DFT-PBEsol gives tetragonal LiMnAs [P4/nmm] (remark: not the ground state) a formation energy per atom of -0.30 eV/atom. rVV10 gives Ga4Se3S [Cm] (Cm order with 50% unlike pairs) a formation energy per atom of -0.60 eV/atom.